Computed values

LDA gives AlBN$_2$ in R3m, no. 160 (ε$_{biax}$ = +2% in the (0001) plane) a theoretical energy gap of 3.22 eV.
HSE06@PBE gives LaAlO$_3$ in P6$_3$/mmc, no. 194 a theoretical energy gap of 4.90 eV. In the lab, LaAlO3 (perovskite, R-3c) shows a band gap of 5.6 eV.
PBE predicts that ordered PbHf$_{0.5}$Zr$_{0.5}$O$_3$ in I4/m, no. 87 (in the Pb$_2$HfTiO$_6$ lattice) has a theoretical energy gap of 2.12 eV.
HSE06 gives GeTi2O6 in C222 a theoretical energy gap of 5.24 eV.
HSE06@PBE gives a two-dimensional structure of ordered Sn$_{0.5}$Ge$_{0.5}$Se$_{1.25}$S$_{0.75}$ (biaxial strain ε$_∥$ = +2.4%) a theoretical energy gap of 1.12 eV.
GW (G₀W₀@PBE) gives PbSnO$_2$ in P4mm, no. 99 a theoretical energy gap of 1.10 eV.
PBEsol predicts that ordered Ge$_{0.5}$Si$_{0.5}$O$_2$ in C222$_1$, no. 20 (ε$_{biax}$ = +0.5% in the (010) plane) has a theoretical energy gap of 4.33 eV.
PBEsol gives half-Heusler LuNiSb a theoretical energy gap of 0.20 eV.